Calculated properties

With MACE-MPA-0 (machine-learned potential), we obtain for ScSi₂ [P6/mmm] a formation energy of -0.37 eV per atom.

With DFT (LDA), we obtain for Mg₂La₂CuAgP₄ [Cm] (remark: doubtful: it includes the strain energy of another functional's geometry) a formation energy of -0.91 eV per atom.

With DFT-HSE06, we obtain for AgBi₃O₆ [P2/m] a formation energy of -0.75 eV per atom.

With DFT-PBEsol, we obtain for Ga5PBi3Sb [R3m] a formation energy of 0.00 eV per atom.

With DFT-PBEsol, we obtain for ordered Sn₀.₅Ge₀.₅S₂ [P2₁] a formation energy of -0.27 eV per atom.

Calculations on Nb2AsP [R3m] with DFT-PBEsol yield a formation energy of -0.72 eV per atom.

Calculations on ordered GeS₀.₅Se₁.₂₅Te₀.₂₅ [P3m1] with DFT (LDA) (remark: doubtful: it includes the strain energy of another functional's geometry) yield a formation energy of -0.16 eV per atom.

With DFT-HSE06, we obtain for BaH₄O₂BrCl [Cm] a formation energy of -1.57 eV per atom.

Calculations on LiAg₃ [Pm3̄m] with rSCAN yield a formation energy of -0.12 eV per atom.

Calculations on Mo2Si [I4/mcm] with r2SCAN+SOC yield a formation energy of -0.31 eV per atom.

Calculations on ordered In₀.₈Ga₀.₂N [R3m] with rVV10 (remark: doubtful: it includes the strain energy of another functional's geometry) yield a formation energy of -0.02 eV per atom.

With PET-OMAD-S (machine-learned potential), we obtain for Al₄NAsSb₂ [R3m] a formation energy of -0.12 eV per atom.